First-principles data

bare W(110) versus methylated amorphous SiO2 (a model of SiOCH), with 2.8 Si-CH3 and 1.4 OH per nm², initial uptake of bis(ethylcyclopentadienyl)ruthenium after the inhibitor bis(dimethylamino)dimethylsilane (100 Pa; a layer with a one-molecule gap in each cell wherever it stays, which leaves SiOCH with none), precursor at 10 Pa by transition-state theory on rev-vdW-DF2//r2SCAN+rVV10 (no better than guessing on published processes) (remark: this method missed its lab check on sticking probabilities; first steps on ideal surfaces, not a film's selectivity; one patch of a glass that a learned potential made; the limits are for a further step that takes 1 s or no time; the slab may have a lower form; this approach missed its lab check on selectivity; uptake on SiOCH may be too high; uptake on W(110) may be too high) => lower limit of log_10[R$_{uptake}$(W(110))/R$_{uptake}$(SiOCH)] at 150 °C 19.1, upper bound on log10 of the uptake-rate ratio, W(110) to SiOCH, at 150 °C 22.0